DFT-r2SCAN predicts that a freestanding 0.54-nm-thick (111)-oriented thin film of cubic rhodium silicide (P213) (8 atomic layers thick, inequivalent surfaces, Rh termination on top, cleaved 0.81 Å above the next Si plane, current in the [1-21] direction at 300 K) (remark: not checked against measurements) has a ballistic conductance per unit width of 2.55 G₀/nm, a Sharvin conductance per unit cross section G_Sh/A of 0.366 ×10¹⁵ S/m², a per-area ballistic conductance ratio (G/A)/(G/A)_bulk of 3.70 and a σ/σ_bulk in the constant relaxation time approximation with τ = τ_bulk of 2.36. DFT-PBEsol predicts that the band of the symmetric C-H stretch of CH3 bonded to C (one mode per cell) at the reacting site after the step Si-H* + Hf(NEtMe)4 → Si-NEtMe* + HfH(NEtMe)3 on H-terminated Si(100)-(2×1) (one H per dimer atom) (A_cell = 1.2 nm²) (remark: the product may have lower forms) has a bond length averaged over the stretching bonds of 1.103 Å. RPBE on rescaled PBEsol geometries predicts that the solute Ru on the (111) surface of Cu (Fm-3m) (unreconstructed, with the B step (close-packed, with a triangular microfacet), on the vicinal (332) surface with terraces 11.7 Å wide, one Ru per 7.6 Å of step) (remark: not checked against measurements; relaxed with another moment than this method's) has a step binding energy (most stable step site vs. most stable terrace site, positive if the step is favored) of 0.28 eV, a shift in step-edge energy per unit length for terrace-to-step transfer of ruthenium of -36 meV/Å, a log₁₀ of the step/terrace Boltzmann population ratio per site at 25 °C (lowest-energy site of each, dilute limit) of 4.7, a log₁₀ of the step/terrace Boltzmann population ratio per site at 200 °C (lowest-energy site of each, dilute limit) of 3.0 and a log₁₀ of the step/terrace Boltzmann population ratio per site at 400 °C (lowest-energy site of each, dilute limit) of 2.1. HSE06 (partly with r2SCAN force constants) + T-matrix and Boltzmann transport predicts that S on O's site in beta-Ga2O3 (C2/m) (threefold (two octahedral Ga neighbors) O site, neutral, 1e20 defects/cm³) (remark: the same calculation in r2SCAN missed its lab check; the longest shear waves are probably too slow) has a ⟨τ_ph-def⁻¹⟩ at 1 THz (mass difference only) of 0.0040 ns⁻¹. r2SCAN+rVV10 predicts that HfO2:Y (6.25 cat%) in the monoclinic P21/c phase with compensating V_O on 1.56% of sites (epitaxial constraint: polar phase (111), biaxial strain +1%, orientation of lowest energy for this phase, 1 SQS, Hf30Y2O63) (remark: not checked against measurements) has a one third of the trace of the static dielectric tensor at fixed strain of 18.2, a clamped out-of-plane static dielectric constant, long axis tilted ~55° and 2-fold axis ~55° from the film normal, the normal lying within the obtuse angle of 19.3, a direction-averaged optical permittivity of 4.68, a minimum principal static dielectric constant (clamped, constant strain) of 16.0, an ε_2^S (static, ε_1^S ≤ ε_2^S ≤ ε_3^S, principal values) of 18.7 and a largest eigenvalue of the static dielectric tensor at fixed strain of 19.9. ωB97M-V//ωB97X-D3(BJ) predicts that the gas-phase dissociation MoCl5(NCO)⁺ (rearranged) → MoCl5 + NCO⁺ (remark: not checked against measurements; far from the other functionals) has a fragmentation energy at 0 K of 4.19 eV. HSE06-D3(BJ)//r2SCAN+rVV10 predicts that the reaction Ru(CO)3(tmm·H)* + H2 → RuH(CO)3(tmm·H)* + H* (with that H on an atom that held the fragment) on hydroxylated monoclinic ZrO2(-111), with 4.5 bridging OH per nm², carrying the product of O-H* + Ru(tmm)(CO)3 → O-Ru(CO)3(tmm·H)* (slab cell with a surface area of 1.33 nm²) (remark: not checked against measurements; the reference surface relaxed to a lower form; the surface rearranged as it relaxed) has an E_TS relative to the separated reactants of 1.06 eV and an adsorbed-product state energy with respect to the isolated reactants of -0.62 eV. DFT-r2SCAN predicts that an O atom (bonded to 2 In and 2 Zn; 2.80 Å from the defect) at interstitial H (charge -1; as H on metal; nearest metals In at 1.8 Å, In at 2.0 Å, In at 2.9 Å, In at 2.9 Å and In at 3.0 Å) in amorphous In-Zn mixed oxide with a molar In-to-Zn ratio of 1:1 (remark: not checked against measurements; a learned potential made the glass; usually not the lowest form at this charge; without the cell's charged background, about 0.2 eV higher per unit of positive charge; with the core hole its sign may differ) has an initial-state O 1s core-level binding energy shift relative to the O average in the defect-free film of -0.14 eV and an O 1s BE shift (initial state only, same atom, defective minus pristine) of -0.17 eV. RPBE//rev-vdW-DF2 predicts that the reaction Ta((CH3)3CN)(N(CH3)2)2* → Ta(N(CH3)2)2* + (CH3)3CN* on Si-terminated TaSi2(10-12) (remark: this method puts whole depositions too far uphill) has a ΔE_rxn (species adsorbed separately) of -0.40 eV. r2SCAN + a Boltzmann size-effect model gives ZrIr (Cmcm) ((010) top surface, current along [100], single crystal with fully diffuse surfaces) (remark: not checked against measurements; its bulk resistivity comes from a calculation that missed its lab check) a 295 K resistivity of a 5 nm-thick film of 10.2 μΩ-cm, a 295 K resistivity of a 10 nm-thick film of 8.88 μΩ-cm and a 295 K resistivity of a 20 nm-thick film of 8.11 μΩ-cm. r2SCAN-D4//ωB97X-D3(BJ) gives gaseous Sn(O2CH)2 (name: bis(formato)tin) (remark: not checked against measurements) a VIE of 9.41 eV, an adiabatic ionization potential of 9.11 eV, an adiabatic electron affinity (rearranged anion) of 1.04 eV and an anion vertical detachment energy (after anion rearrangement) of 2.06 eV. r2SCAN+rVV10 predicts that the reaction O-H* + MoO2Cl2 → O-MoO2Cl* + HCl at a full inhibitor layer of acetylacetone (enol) (bound by Hacac → C5H7O2* + H*; 0.7 per nm²) on OH-terminated amorphous SiO2 (4.1 OH nm⁻²) (slab cell with a surface area of 1.45 nm²) (remark: one patch of a glass that a learned potential made; the slab has a lower form) has a H–Cl distance of the forming or breaking bond in the activated complex of 1.44 Å, a shorter forming-or-breaking Mo-O distance at the TS of 1.99 Å, a longer of the two reacting Mo-O distances at the TS of 2.41 Å, an O–H distance of the forming or breaking bond in the activated complex of 1.35 Å and a Mo–Cl distance of the forming or breaking bond in the activated complex of 2.96 Å.